Computed values

formula & functional & electron effective mass [m_e] \\
\hline
spinel magnesium orthosilicate & PBE & 0.38 \\